We ran PBEsol+DMFT at 600 K with a fixed double counting on AgCo₂Ti₅C₅ in Pmma (double counting: fixed, bands: pbesol, kelvin: 600) and found that its spectral weight on magnetic ions normalised to the total at the poorer edge of the DMFT energy gap, assigned 0 if there is no gap or a broad band sets it is 0.00 %. We ran r2SCANh on 4H-strontium manganite in P6₃/mmc and found that its net magnetic moment μ is 0.00 μ_B/atom. We ran r2SCAN meta-GGA on SrLa3SbSe4 in R3 and found that its theoretical energy band gap is 1.49 eV. We ran HSE06 hybrid DFT on InLa₂TlO₆ in P2₁/c and found that its theoretical energy band gap is 2.94 eV.